Formula, Symmetry, Case, Functional, Remark, Fermi contact contribution to the ⁵¹V hyperfine coupling [MHz], Vanadium-51 axial hyperfine parameter b (with A∥ = a + 2b) [MHz]
diamond cubic elemental silicon, Fd-3m, "substitutional Au atom complexed with interstitial vanadium, charge 0, spin 1, about C3v symmetry, nucleus: V with 9 Si at 2.46 to 2.75 Å and 1 Au at 2.58 Å, part of the defect and with the most spin", r2SCAN on HSE06 geometries, "transition-metal guests' couplings missed their lab check; the orbital term is left out, and may be large", -31.5, -19.0